First-principles data

With r2SCAN, we obtain for an O atom (bonded to 2 Ga and 1 Zn; 2.83 Å from the defect) at interstitial H (charge -1; as H on metal; nearest metals Zn at 1.6 Å, In at 2.1 Å, Zn at 2.8 Å, In at 3.0 Å and Ga at 3.3 Å) in amorphous InGaZnO4 (remark: such values missed their lab check; a learned potential made the glass; usually not the lowest form at this charge) a ¹⁷O QCC (C_Q) of -3.46 MHz and an asymmetry parameter of the nuclear quadrupole interaction of 0.78.